With r²SCAN, we obtain for CrRh6Zn (space group P4/mmm) a plasma energy ħω_p of 4.28 eV, a square root of the mean-square Fermi velocity of 2.88 ×10⁵ m/s, a product of electrical resistivity ρ and carrier mean free path λ of 8.94 ×10⁻¹⁶ Ω m², a minimum plasma energy ħω_p of 3.61 eV, a Drude plasma energy (maximum over directions) of 4.58 eV and a ρλ along the most favorable axis of 7.93 ×10⁻¹⁶ Ω m².
Calculations on ZrNbMn2 (space group P4/mmm) with r²SCAN yield a plasma energy ħω_p of 4.76 eV, a square root of the mean-square Fermi velocity of 4.08 ×10⁵ m/s, a product of electrical resistivity ρ and carrier mean free path λ of 9.59 ×10⁻¹⁶ Ω m², a minimum plasma energy ħω_p of 3.58 eV, a Drude plasma energy (maximum over directions) of 5.25 eV and a ρλ along the most favorable axis of 8.09 ×10⁻¹⁶ Ω m².
Calculations on Ti6AlP2 (space group P-62m) with r²SCAN yield a plasma energy ħω_p of 2.28 eV, a square root of the mean-square Fermi velocity of 2.91 ×10⁵ m/s, a product of electrical resistivity ρ and carrier mean free path λ of 28.1 ×10⁻¹⁶ Ω m², a minimum plasma energy ħω_p of 1.83 eV, a Drude plasma energy (maximum over directions) of 2.99 eV and a ρλ along the most favorable axis of 16.5 ×10⁻¹⁶ Ω m².
With r²SCAN, we obtain for V4Cr2Mn3 (space group P-3m1) a plasma energy ħω_p of 2.93 eV, a square root of the mean-square Fermi velocity of 3.27 ×10⁵ m/s, a product of electrical resistivity ρ and carrier mean free path λ of 21.9 ×10⁻¹⁶ Ω m², a minimum plasma energy ħω_p of 1.48 eV, a Drude plasma energy (maximum over directions) of 3.43 eV and a ρλ along the most favorable axis of 16.0 ×10⁻¹⁶ Ω m².